{"formula": "(001)-oriented Zr3Sn surface", "sg": "Cmcm", "case": "7.7 Å film", "xc": "r2SCAN+SOC", "workfunction [eV]": 4.0}
{"formula": "(111)-oriented bcc strontium surface", "case": "10.8 Å film", "xc": "DFT-PBEsol", "workfunction [eV]": 2.4, "lab value": "Sr (phase not stated): work function 2.59 eV (polycrystal, not well substantiated, thermionic)"}
{"formula": "(110)-oriented WRu2Si surface", "sg": "P4/mmm", "case": "8.1 Å film", "xc": "DFT-r2SCAN", "workfunction [eV]": 4.7}
{"formula": "(110)-oriented MoPt8 surface", "sg": "I4/mmm", "case": "11.8 Å film", "xc": "SCAN+rVV10", "workfunction [eV]": 5.7}
{"formula": "(100)-oriented TaNb8 surface", "sg": "I4/mmm", "case": "9.8 Å film", "xc": "DFT-HSE06", "workfunction [eV]": 3.5}
{"formula": "(111)-oriented L12 TaRh3 surface", "case": "13.3 Å film", "xc": "DFT-HSE06", "workfunction [eV]": 4.8}
{"formula": "(001)-oriented SrNiGe2 surface", "sg": "Cmcm", "case": "6.3 Å film", "xc": "DFT-PBEsol", "workfunction [eV]": 3.7}
{"formula": "Pd2Al", "sg": "Pnma", "case": "(100) surface, 8.1 Å film", "xc": "DFT-PBEsol", "workfunction [eV]": 4.4}
{"formula": "(11-20)-oriented Ba2ZnAl surface", "sg": "R3m", "case": "4.5 Å film", "xc": "BEEF-vdW", "workfunction [eV]": 2.7}
{"formula": "(100)-oriented Mg8Bi surface", "sg": "I4/mmm", "case": "9.7 Å film", "xc": "optB86b-vdW", "workfunction [eV]": 3.6}
{"formula": "Nb2TiSe6", "case": "2D sheet", "xc": "vdW-DF-C09", "workfunction [eV]": 5.1}
{"formula": "(110)-oriented Ta2Nb5 surface", "sg": "I4/mmm", "case": "4.6 Å film", "xc": "N12", "workfunction [eV]": 4.2}
{"formula": "(10-10)-oriented ScZr8 surface", "sg": "P6/mmm", "case": "7.4 Å film", "xc": "DFT (LDA)", "workfunction [eV]": 3.7}
{"formula": "(101)-oriented RhPdBi4 surface", "sg": "P4/mmm", "case": "11.6 Å film", "xc": "HSE12s", "workfunction [eV]": 4.2}
{"formula": "AgCu4Al3", "sg": "P3m1", "case": "(11-20) surface, 4.1 Å film", "xc": "BEEF-vdW", "workfunction [eV]": 4.6}
{"formula": "(100)-oriented Pt2Pd2Ni5 surface", "sg": "C2/m", "case": "15.6 Å film", "xc": "N12", "workfunction [eV]": 4.4}
{"formula": "(010)-oriented Ba2CaAg2S4 surface", "sg": "C2/m", "case": "6.1 Å film", "xc": "DFT-PBEsol", "workfunction [eV]": 3.3}
{"formula": "LaZn2GaAl", "case": "film, in (100) orientation,, about 10 Å thick ({100} on the underlying tetragonal axes), with Sn for the outermost Al", "xc": "DFT-HSE06", "workfunction [eV]": 3.9}
{"formula": "Ba (barium metal)", "case": "film, in (0001) orientation,, about 14 Å thick, with Sr for the outermost Ba", "xc": "DFT-r2SCAN", "workfunction [eV]": 2.5}
{"formula": "MgHf2Zr", "sg": "P4mm", "case": "(110) surface, 4.4 Å film", "xc": "r2SCAN+SOC", "workfunction [eV]": 3.7}
{"formula": "TiRuRhZn", "case": "(110) film, about 8 Å thick, with Ni for the outermost Rh", "xc": "vdW-DF-cx", "workfunction [eV]": 4.1}
{"formula": "(100)-oriented FePd6Zn5 surface", "sg": "C2/m", "case": "19.6 Å film", "xc": "DFT-PBEsol", "workfunction [eV]": 4.9}
{"formula": "(110)-oriented Ti3VFe4 surface", "sg": "P4/mmm", "case": "8.2 Å film", "xc": "DFT-PBEsol", "workfunction [eV]": 4.6}
{"formula": "(101)-oriented Ta4MnSi surface", "sg": "P4/mcc", "case": "3.9 Å film", "xc": "DFT (LDA)", "workfunction [eV]": 4.2}
{"formula": "(100)-oriented SrScPd2Al surface", "sg": "I-4m2", "case": "8.5 Å film", "xc": "HSE12s+SOC", "workfunction [eV]": 3.3}
{"formula": "BaLaPd2P2", "sg": "P-3m1", "case": "(11-20) surface, 10.5 Å film", "xc": "DFT-PBEsol", "workfunction [eV]": 3.5}
{"formula": "(110)-oriented Co2Pt2Cu surface", "sg": "Imm2", "case": "4.3 Å film", "xc": "DFT-PBEsol", "workfunction [eV]": 5.3}
{"formula": "(010)-oriented Ba6Mg2In surface", "sg": "Fmmm", "case": "14.9 Å film", "xc": "DFT-PBEsol", "workfunction [eV]": 2.5}
{"formula": "(001)-oriented BaCa2Sn surface", "sg": "Cmcm", "case": "13.5 Å film", "xc": "DFT-r2SCAN", "workfunction [eV]": 2.4}
{"formula": "(101)-oriented MoIr5Al4 surface", "sg": "P4/mmm", "case": "11.4 Å film", "xc": "BEEF-vdW", "workfunction [eV]": 4.3}
{"formula": "(110)-oriented CrGeO4 surface", "sg": "I41md", "case": "8.8 Å film", "xc": "DFT-r2SCAN", "workfunction [eV]": 7.1}
{"formula": "Ti2FeIn", "case": "film, in (110) orientation,, about 8 Å thick (on the ordered crystal's own axes), with Cd for the outermost In", "xc": "SCAN+rVV10", "workfunction [eV]": 4.4}